## CoSnSi in P21/m
DFT (PBEsol) results
formation energy from the elements: -0.28 eV/atom

## WNiIrRh in I-4m2
DFT (PBEsol) results
Debye characteristic temperature from elastic data: 418.8 K